rVV10 predicts that vanadium tin platinum selenide (V$_2$SnPt$_2$Se$_{10}$) (Cm, #8) has a net moment of 0.16 μB/atom.

r2SCAN predicts that Nb$_4$ZnC$_2$As (P-6m2, #187) (biaxially strained by +1.5% in the (0001) plane) has a strain normal to the (0001) plane of -1.259 %.

SevenNet-0 (machine-learned potential) gives PdAu3Sn6 (P3m1) a volume of 24.5 Å³/atom.

SevenNet-0 (machine-learned potential) gives V2CrRuN4 (P3m1) an energy of formation of -0.50 eV/atom.

TPSS gives lithium chromium telluride (LiCrTe$_2$) (P-3m1, #164) a net moment of 0.75 μB/atom.

PBEsol predicts that intermetallic CaNiSn (P4/nmm, #129) (+1% [001] uniaxial strain) has a density of states within about 0.2 eV of the Fermi level of 0.726 states/eV per atom, an energy relative to the unstrained cell of 0.473 meV/atom and a uniaxial stress, positive in tension of 0.759 GPa.

RPA@PBEsol gives iron sulfide (FeS) (P6$_3$/mmc, #194) (remark: doubtful: it includes the strain energy of another functional's geometry) an energy of formation of -0.31 eV/atom. Measurements on FeS (α, P-62c) find a formation enthalpy of -100 kJ/mol (298 K).

PBEsol+SOC gives intermetallic CoPt$_2$Pd (P4/mmm, #123) (moments aligned in the same direction) a calculated band gap of 0.00 eV.

r2SCAN+rVV10 predicts that MgZn2Cl6 (C2/m) has a density of 3.181 g/cm³, a mean distance to the nearest neighbour of 2.459 Å, a lattice constant a of 15.53 Å, a lattice constant b of 3.564 Å, a lattice constant c of 7.131 Å and a β of the conventional cell of 103.3 °.

HSE06 predicts that intermetallic RhSn (Pm-3m, #221) has a density of states within about 0.2 eV of the Fermi level of 0.497 states/eV per atom and a mean Fermi velocity of 7.089 10⁵ m/s.

r2SCAN gives Sn$_4$P$_5$N$_3$ (R3, #146) a volume of 17.0 Å³/atom.

LDA predicts that FePd4Au (Pmmm) (spins parallel) has a volume of 14.2 Å³/atom.

PET-OMat-S (machine-learned potential) predicts that NbIr2Al3 (P4/mmm) (on the lattice of NbNi2Al3) has a shear modulus (Hill average) of 133.1 GPa, a Young's modulus (Hill average) of 343.4 GPa, an elastic constant C11 of 487.9 GPa, an elastic constant C12 of 157.3 GPa, an elastic constant C13 of 205.4 GPa and an elastic constant C33 of 356.3 GPa.

rev-vdW-DF2 gives In$_7$GaSe$_4$S$_4$ (P3m1, #156) a volume of 27.7 Å³/atom.

PBEsol gives intermetallic La$_3$AuGa$_5$ (P-62m, #189) a volume of 22.4 Å³/atom.

RPA@PBEsol predicts that intermetallic CoNiAl (I4mm, #107) (remark: doubtful: it includes the strain energy of another functional's geometry) has an energy of formation of -0.23 eV/atom.

r2SCAN gives Sn$_8$GePb$_7$ (P-4, #81) (biaxially strained by -2.4% in the (110) plane) a lattice constant a of 6.671 Å, a lattice constant c of 13.07 Å, a density of 7.069 g/cm³, a mean distance to the nearest neighbour of 2.821 Å, a shortest distance from Pb to its first shell of neighbours of 2.746 Å and a longest distance from Pb to its first shell of neighbours of 2.961 Å.

HSE06 gives AlGa$_4$NP$_4$ (R3m, #160) (biaxially strained by -1.5% in the (0001) plane) a lattice constant a of 3.665 Å, a lattice constant c of 46.16 Å, a density of 4.117 g/cm³, a mean distance to the nearest neighbour of 2.216 Å, a shortest distance from P to its first shell of neighbours of 2.292 Å and a longest distance from P to its first shell of neighbours of 2.352 Å.

HSE06 predicts that SrAg2Ga3 (P6/mmm) (remark: doubtful: it includes the strain energy of another functional's geometry) has an energy of formation of -0.29 eV/atom.

rSCAN predicts that intermetallic Ta$_2$Al (I4/mmm, #139) has a density of states within about 0.2 eV of the Fermi level of 0.887 states/eV per atom and a mean Fermi velocity of 3.237 10⁵ m/s.

HSE06 gives Na$_2$CN$_2$ (C2/m, #12) (biaxially strained by +2% in the (001) plane) a calculated band gap of 4.27 eV.

BEEF-vdW gives intermetallic Ni$_3$In (P6$_3$/mmc, #194) (under 8 GPa pressure) a net moment of 0.11 μB/atom.

WC gives RbCoC$_4$O$_4$ (I-4, #82) a calculated band gap of 3.82 eV.

r2SCAN predicts that magnesium tungsten oxide (Mg$_6$WO$_8$) (Fm-3m, #225) has a volume of 10.1 Å³/atom.